Calculated properties

- freestanding (-111)-oriented monoclinic HfO2 (P21/c) thin film with a thickness of 6 cation layers, bare, doped with 1 Ce for Hf per 44 Å² cell, dopants in the middle layers: LDA on r²SCAN+rVV10 geometries (remark: not checked against measurements) solution energy (taking up fluorite CeO2 and giving off monoclinic HfO2) 0.891 eV per Ce, magnitude of the change on doping in the vacuum-level step 0.04 eV